At the rev-vdW-DF2//r2SCAN+rVV10 level, the reaction N-H* + MoO2Cl2 → N-MoO2Cl* + HCl at a full inhibitor layer of aniline (bound by aniline + NH2* → C6H6N* + NH3; 3.8 per nm²), less one molecule per cell, on aminated (001) surface of monoclinic HfO₂ with bridging NH₂ and OH densities of 3.8 and 3.8 nm⁻², respectively (surface cell area 1.06 nm²) (remark: not checked against measurements; an unconfirmed saddle; the slab has a lower form) shows an ETS − E(separated reactants) of -0.23 eV, an energy barrier with respect to the adsorbed state of 0.91 eV and a shift of the transition-state energy by the inhibitor, inhibited less uninhibited surface, each at its best site of 0.20 eV.
At the rev-vdW-DF2//r2SCAN+rVV10 level, the reaction Si-H* + Ru(PhEt)(Et-chd) → Si-Ru(PhEt)(Et-chd·H)* (Ru(PhEt)(Et-chd) = (1-ethyl-1,4-cyclohexadiene)(ethylbenzene)ruthenium) on (101) face of α-cristobalite (SiO₂) bearing 4.9 silicon–hydrogen bonds per square nanometer (surface cell area 1.63 nm²) (remark: r2SCAN+rVV10 missed its lab check on barriers; a lower path may exist) shows an energy barrier with respect to the adsorbed state of 1.61 eV and an ETS − E(separated reactants) of 1.01 eV.
According to transition-state theory on ωB97M-V//r2SCAN+rVV10, the reaction Ru(chd)(CO)2* + H2 → RuH(CO)2(chd·H)* (and then RuC8H10O2 leaves to the gas) on β-Si3N4(0001) with 6.0 OH and 6.0 NH per nm², carrying the product of Ru(chd)(CO)3 → Ru(chd)(CO)2* + CO (at a gas pressure of 10 Pa, in a 1.50 nm² simulation cell) (remark: not checked against measurements; a higher saddle may lie on the way; a lower path may exist; an unconfirmed saddle; an upper limit; the adsorbed and transition states count from slightly different forms of the surface; the reference surface relaxed to a lower form; the saddle may be that of another motion; the slab has a lower form; with estimated vibrations) has a log10(net TOF / s⁻¹) at 150 °C, without competing reactions of -8.1, a log10(net TOF / s⁻¹) at 250 °C, without competing reactions of -5.9, a log10(net TOF / s⁻¹) at 350 °C, without competing reactions of -4.5 and a log10(net TOF / s⁻¹) at 450 °C, without competing reactions of -3.4.
At the transition-state theory on r2SCAN+rVV10 level, the reaction CCTBA → C12H9Co2O6* + H* (by C-H scission; CCTBA = dicobalt hexacarbonyl tert-butylacetylene) at a full inhibitor layer of butanethiol (bound by BuSH → C4H9S* + ½ H2; 5.7 per nm²) on clean Ru(0001) surface (at a gas pressure of 10 Pa, in a 1.57 nm² simulation cell) (remark: not checked against measurements; a surface atom is drawn up, over an unknown barrier; from a constrained structure, not a true saddle; the final products' energy is unknown; with estimated vibrations) shows a log10(net TOF / s⁻¹) at 150 °C, without competing reactions of -71.3, a log10(net TOF / s⁻¹) at 250 °C, without competing reactions of -58.8 and a log10(net TOF / s⁻¹) at 350 °C, without competing reactions of -50.2.
According to transition-state theory on optB88-vdW//r2SCAN+rVV10, the reaction C4H9S* → C4H8 + S* + H* at a full inhibitor layer of butanethiol (bound by BuSH + OH* → C4H9S* + H2O; 3.8 per nm²) on Ru(0001) surface covered by disordered RuO₂ with 3.8 OH/nm² (Ru native-oxide model) (surface cell area 1.57 nm²) (remark: r2SCAN+rVV10 missed its lab check on layers' densities and losses; its electronic state is in doubt; one patch of a glass that a learned potential made) has a kB T² d ln k_fwd/dT at 250 °C of 1.50 eV, a log10 of the forward reaction rate constant in s⁻¹, T = 250 °C of -1.1, a log10 of the back-reaction rate constant in s⁻¹ at 250 °C of 5.1, a kB T² d ln k_des/dT for the gaseous product at 250 °C of 0.76 eV and a log10[k_des(product) (s⁻¹)] at 250 °C of 9.5.
According to transition-state theory on rev-vdW-DF2//r2SCAN+rVV10, the reaction [C2H5O]* + Hf(NMe2)4 → NMe2* + [C2H5O]Hf(NMe2)3 (Hf(NMe2)4 = tetrakis(dimethylamido)hafnium) at a full inhibitor layer of ethanol (bound by EtOH → C2H5O* + ½ H2; 4.7 per nm²) on bare Cu(111) (1.48 nm² cell, gas at 10 Pa) (remark: not checked against measurements; from a constrained structure, not a true saddle; the top may be a constrained point on the way into the layer; with estimated vibrations) has an activation energy of the reaction from the adsorbed state, from the local Arrhenius slope at 250 °C of 0.83 eV, a lg(k/s⁻¹) for the reaction starting from the adsorbed state, 250 °C of 1.9 and a log10 of the reactive sticking coefficient at 250 °C of -13.2.
According to transition-state theory on r2SCAN+rVV10, the reaction C8H18O3P* → C8H18O2P* + O* at a full inhibitor layer of octylphosphonic acid (bound by OctPO3H2 → PC8H18O3* + ½ H2; 5.4 per nm²) on bare W(110) (1.48 nm² cell) (remark: this method missed its lab check on layers' densities and losses; an unconfirmed saddle; the saddle covers only part of the step; with estimated vibrations) has a kB T² d ln k_fwd/dT at 250 °C of 0.97 eV, a log10 of the forward-reaction A-factor (in 1/s) at 250 °C of 13.5, a log10 of the forward reaction rate constant in s⁻¹, T = 250 °C of 4.1 and a log10(forward TOF / s⁻¹) at 250 °C, without the back reaction of 4.1.
According to transition-state theory on rev-vdW-DF2//r2SCAN+rVV10, the reaction MoF6 → MoF5* + F* (with one of the surface's O pulled off it and onto the Mo) on amorphous InGaZnO4 with 6.9 OH per nm² (1.16 nm² cell, gas at 10 Pa) (remark: this method missed its lab check on sticking probabilities; a lower, reacted state exists; an approximate top, which may be no true saddle; includes a rearrangement of the surface; one patch of a glass that a learned potential made; other bonds change too; the product can fall back, so it assumes a further step that takes 1 s; the saddle covers only part of the step; the saddle may be that of another motion; the slab has a lower form; with estimated vibrations) has a log10(net TOF / s⁻¹) at 150 °C, without competing reactions of 2.5, a log10(net TOF / s⁻¹) at 250 °C, without competing reactions of 2.3, a log10(net TOF / s⁻¹) at 350 °C, without competing reactions of 1.9 and a log10(net TOF / s⁻¹) at 450 °C, without competing reactions of 0.2.
At the optB88-vdW//r2SCAN+rVV10 level, the reaction MoCl5 → MoCl4* + Cl* at a full inhibitor layer of iodoethane (bound by EtI → C2H5* + I*; 1.7 per nm²) on clean (100)-oriented TiN surface (surface cell area 1.78 nm²) (remark: not checked against measurements; its electronic state is in doubt; the inhibitors move aside, over an unknown barrier) shows an ETS − E(separated reactants) of -4.09 eV, an energy barrier with respect to the adsorbed state of 0.89 eV, a shift of the transition-state energy by the inhibitor, inhibited less uninhibited surface, each at its best site of 0.98 eV and a ΔE_rxn (separated reactants → adsorbed products) of -4.81 eV.
At the transition-state theory on optB88-vdW//r2SCAN+rVV10 level, MoF6 adsorbed on a full inhibitor layer of (dimethylamino)trimethylsilane (bound by SiMe3(NMe2) → SiC5H14N* + ½ H2; 2.0 per nm²) on clean Mo(110) surface (surface cell area 1.54 nm²) (remark: not checked against measurements; with estimated vibrations) shows an Arrhenius activation energy of molecular desorption at 400 °C of 2.20 eV, a log10 of the rate coefficient for molecular desorption in s⁻¹ at 250 °C of -5.0, a log10 of the rate coefficient for molecular desorption in s⁻¹ at 400 °C of -0.2 and a log10 of the rate coefficient for molecular desorption in s⁻¹ at 550 °C of 2.8.
According to transition-state theory on rev-vdW-DF2//r2SCAN+rVV10, the reaction MoO2Cl2 → MoOCl2* + O* at a full inhibitor layer of pyridine (bound by pyridine → C5H4N* + ½ H2; 5.2 per nm²) on distorted bare cubic TaN(100) surface (at a gas pressure of 10 Pa, in a 1.54 nm² simulation cell) (remark: not checked against measurements; the adsorbed precursor is ionized, so this holds only at about one per cell; the ideal slab's distortion is peculiar to this cell; the reference layer relaxed to a lower form; with estimated vibrations) has an activation energy of the reaction from the adsorbed state, from the local Arrhenius slope at 400 °C of 1.89 eV, a lg(k/s⁻¹) for the reaction starting from the adsorbed state, 400 °C of -4.2 and a log10(forward TOF / s⁻¹) at 400 °C, without the back reaction of -9.9.
According to transition-state theory on rev-vdW-DF2//r2SCAN+rVV10, HfCl4 adsorbed on a full inhibitor layer of aniline (bound by aniline → C6H6N* + H*; 2.7 per nm²), less one molecule per cell, on bare amorphous Al2O3 (1.11 nm² cell) (remark: not checked against measurements; one patch of a glass that a learned potential made; with estimated vibrations) has an Arrhenius activation energy of molecular desorption at 250 °C of 1.48 eV, a log10 of the rate coefficient for molecular desorption in s⁻¹ at 150 °C of 0.3, a log10 of the rate coefficient for molecular desorption in s⁻¹ at 250 °C of 3.7 and a log10 of the rate coefficient for molecular desorption in s⁻¹ at 350 °C of 6.0.
According to transition-state theory on optB88-vdW//r2SCAN+rVV10, MoO2Cl2 adsorbed on a full inhibitor layer of pyridine (bound by pyridine → C5H4N* + H*; 2.0 per nm²) on amorphous MoO3 with 4.1 OH per nm² (a model of molybdenum's native oxide) (1.46 nm² cell, gas at 10 Pa) (remark: not checked against measurements; a structure isn't fully relaxed; its electronic state is in doubt; one patch of a glass that a learned potential made; with estimated vibrations) has a common logarithm of the fraction of sites occupied by the intact molecule at equilibrium at 400 °C, disregarding reactions of -0.4.
According to rev-vdW-DF2//r2SCAN+rVV10, the reaction C4H12NOSi* + H2 → C4H13NOSi + H* at a full inhibitor layer of bis(dimethylamino)dimethylsilane (bound by SiMe2(NMe2)2 + H* → SiC4H12N* + C2H7N; 2.8 per nm²) on wurtzite CoO(0001) with 5.7 bridging OH per nm² (a model of cobalt's native oxide) (1.40 nm² cell) (remark: r2SCAN+rVV10 missed its lab check on layers' densities and losses; this method nearly closes the oxide's gap) has an energy barrier with respect to the adsorbed state of 0.60 eV, an ETS − E(separated reactants) of 0.54 eV, a ΔE_rxn (separated reactants → adsorbed products) of 0.44 eV, a reaction energy between isolated reactants and isolated products of 0.94 eV and a byproduct desorption energy, E_des of 0.50 eV.